Simulation summary

* surface reaction CH3C(N)(O)N_ads → CH3C(N)N_ads + O_ads on single-crystal Cu(111): rev-vdW-DF2 C-O distance in the transition state (breaking bond) 1.76 Å, magnitude of the transition state's imaginary frequency (rigid slab) 381 cm-1, net Bader charge on the adsorbate in the transition state -1.96 e, zero-point correction to the forward barrier -0.03 eV